Simulation summary

## BaSm2NiO5 (No. 71)
r2SCAN+U results
mean on site force constant (Ba): 75 N/m
mean on site force constant (Sm): 248 N/m
mean on site force constant (Ni): 231 N/m
mean on site force constant (O): 146 N/m

## nickel monoboride (No. 62)
r2SCAN results
mean on site force constant (Ni): 168 N/m
mean on site force constant (B): 208 N/m